Within r²SCAN+rVV10 with HSE06 band edges, a BN (0001) (P63/mmc)/Ca3SnO (110) (Pm-3m) heterostructure is found to have a valence band lineup (BN measured from Ca3SnO) of -5.37 eV and a conduction band lineup (BN measured from Ca3SnO) of -0.10 eV. a CaTe (100) (Fm-3m)/CaCd2Sb2 (10-11) (P-3m1) heterostructure was studied in r²SCAN+rVV10 with HSE06 band edges, where its valence band lineup (CaTe measured from CaCd2Sb2) equals -1.19 eV and its conduction band lineup (CaTe measured from CaCd2Sb2) equals 0.25 eV. a MgGeAs2 (110) (I-42d)/CdSnP2 (110) (I-42d) heterostructure was studied in DFT-HSE06 (remark: not checked against measurements), where its valence band lineup (MgGeAs2 measured from CdSnP2) equals 0.02 eV and its conduction band lineup (MgGeAs2 measured from CdSnP2) equals 0.34 eV. a CdSnAs2 (110) (I-42d)/AgAlTe2 (110) (I-42d) heterostructure was studied in r²SCAN+rVV10 with HSE06 band edges (remark: not checked against measurements), where its valence band lineup (CdSnAs2 measured from AgAlTe2) equals 0.31 eV and its conduction band lineup (CdSnAs2 measured from AgAlTe2) equals -1.46 eV. a LaAlO3 (0001) (R-3c)/TiO2 (101) (P42/mnm) heterostructure was studied in r²SCAN+rVV10 with HSE06 band edges, where its valence band lineup (LaAlO3 measured from TiO2) equals -0.63 eV and its conduction band lineup (LaAlO3 measured from TiO2) equals 1.24 eV. Within r²SCAN+rVV10 with HSE06 band edges, a Bi2Al4O9 (010) (Pbam)/GeSe (001) (Pnma) heterostructure is found to have a valence band lineup (Bi2Al4O9 measured from GeSe) of -2.76 eV and a conduction band lineup (Bi2Al4O9 measured from GeSe) of -0.23 eV. a PbTe (100) (Fm-3m)/CaS (100) (Fm-3m) heterostructure was studied in r²SCAN+rVV10 with HSE06 band edges, where its valence band lineup (PbTe measured from CaS) equals 1.13 eV. a SnSe (100) (Pnma)/BaNiF6 (11-20) (R-3m) heterostructure was studied in r²SCAN+rVV10 with HSE06 band edges, where its valence band lineup (SnSe measured from BaNiF6) equals 3.51 eV and its conduction band lineup (SnSe measured from BaNiF6) equals 0.52 eV. a MgGeAs2 (110) (I-42d)/AlGaAs2 (100) (P-4m2) [zincblende (110)] heterostructure was studied in r²SCAN+rVV10 with dielectric-dependent hybrid r²SCAN band edges (remark: not checked against measurements), where its valence band lineup (MgGeAs2 measured from AlGaAs2) equals -0.06 eV and its conduction band lineup (MgGeAs2 measured from AlGaAs2) equals -0.23 eV. Within r²SCAN+rVV10 with HSE06 band edges, a CdO (100) (Fm-3m)/RuSb2 (101) (Pnnm) heterostructure is found to have a valence band lineup (CdO measured from RuSb2) of -1.42 eV and a conduction band lineup (CdO measured from RuSb2) of -1.06 eV. Within r²SCAN+rVV10 with HSE06 band edges, a Ga3PO7 (11-20) (R3m)/CsS (010) (Immm) heterostructure is found to have a valence band lineup (Ga3PO7 measured from CsS) of -3.89 eV and a conduction band lineup (Ga3PO7 measured from CsS) of -1.12 eV. a CdSnP2 (101) (I-42d)/AgInS2 (101) (I-42d) heterostructure, fit 2 was studied in r²SCAN+rVV10 with dielectric-dependent hybrid r²SCAN band edges (remark: this method missed its lab check), where its valence band lineup (CdSnP2 measured from AgInS2) equals 0.62 eV and its conduction band lineup (CdSnP2 measured from AgInS2) equals 0.15 eV. Within r²SCAN+rVV10, a CdSiAs2 (110) (I-42d)/AgGaSe2 (110) (I-42d) heterostructure (remark: not checked against measurements) is found to have a valence band lineup (CdSiAs2 measured from AgGaSe2) of 0.29 eV and a conduction band lineup (CdSiAs2 measured from AgGaSe2) of 0.59 eV. P21/m Bi2In4S9(001) on Fm-3m HgF2(110) was studied in r²SCAN+rVV10 with HSE06 band edges, where its valence band lineup (Bi2In4S9 measured from HgF2) equals 2.01 eV and its conduction band lineup (Bi2In4S9 measured from HgF2) equals 1.83 eV. Within r²SCAN+rVV10 with HSE06 band edges, Fm-3m SrS(100) on P21/c As2Se3(010) is found to have a valence band lineup (SrS measured from As2Se3) of 0.20 eV and a conduction band lineup (SrS measured from As2Se3) of 1.65 eV. a Dy2O3 (110) (Ia-3)/Cu3VS4 (110) (P-43m) heterostructure was studied in r²SCAN+rVV10 with HSE06 band edges (remark: 4f levels left out), where its valence band lineup (Dy2O3 measured from Cu3VS4) equals -1.94 eV and its conduction band lineup (Dy2O3 measured from Cu3VS4) equals 1.55 eV. a SrSe (100) (Fm-3m)/BeS (100) (F-43m) heterostructure was studied in r²SCAN+rVV10 with HSE06 band edges, where its valence band lineup (SrSe measured from BeS) equals 0.98 eV and its conduction band lineup (SrSe measured from BeS) equals -0.16 eV. P63mc AlN(11-20) on P31c Si3N4(10-10) was studied in r²SCAN+rVV10 with HSE06 band edges, where its valence band lineup (AlN measured from Si3N4) equals -0.79 eV and its conduction band lineup (AlN measured from Si3N4) equals -1.29 eV. Within r²SCAN+rVV10 with HSE06 band edges, an As2Te3 (201) (C2/m)/InGaSb2 (001) (P-4m2) [zincblende (100)] heterostructure is found to have a valence band lineup (As2Te3 measured from InGaSb2) of -0.75 eV and a conduction band lineup (As2Te3 measured from InGaSb2) of -0.20 eV. Within r²SCAN+rVV10 with HSE06 band edges, a CaF2 (110) (Fm-3m)/CsBr (110) (Pm-3m) heterostructure is found to have a valence band lineup (CaF2 measured from CsBr) of -2.52 eV and a conduction band lineup (CaF2 measured from CsBr) of 1.41 eV. Within r²SCAN+rVV10 with HSE06 band edges, a Cu2ZnGeS4 (001) (I-42m)/ZrO2 (100) (Pca21) heterostructure is found to have a valence band lineup (Cu2ZnGeS4 measured from ZrO2) of 3.42 eV and a conduction band lineup (Cu2ZnGeS4 measured from ZrO2) of -0.42 eV. a ScAlN2 (010) (Pmc21) [wurtzite (10-10)]/NdBO3 (101) (Pnma) heterostructure was studied in r²SCAN+rVV10 with HSE06 band edges (remark: 4f levels left out), where its valence band lineup (ScAlN2 measured from NdBO3) equals 1.91 eV and its conduction band lineup (ScAlN2 measured from NdBO3) equals -0.30 eV. Within r²SCAN+rVV10 with HSE06 band edges, a La2SiO5 (100) (P21/c)/HfO2 (110) (Fm-3m) heterostructure is found to have a valence band lineup (La2SiO5 measured from HfO2) of -0.15 eV and a conduction band lineup (La2SiO5 measured from HfO2) of 0.66 eV. Within r²SCAN+rVV10 with HSE06 band edges, an Ag2BaSnS4 (001) (I222)/PtS (101) (P42/mmc) heterostructure is found to have a valence band lineup (Ag2BaSnS4 measured from PtS) of 0.45 eV and a conduction band lineup (Ag2BaSnS4 measured from PtS) of 0.20 eV.